Crystal	Symmetry	Method	Result
cubic Cu1 Pt6 Sb1	Fm-3m	PBEsol	shear modulus (Hill average) 63.76 GPa; Young's modulus (Hill average) 175.7 GPa; elastic constant C11 302.2 GPa; elastic constant C12 207.5 GPa; elastic constant C44 77.79 GPa; Poisson's ratio (Hill average) 0.378
Sr2OTe	P4/nmm	PBEsol	shear modulus (Hill average) 18.35 GPa; Young's modulus (Hill average) 48.78 GPa; elastic constant C11 72.54 GPa; elastic constant C12 65.29 GPa; elastic constant C13 16.10 GPa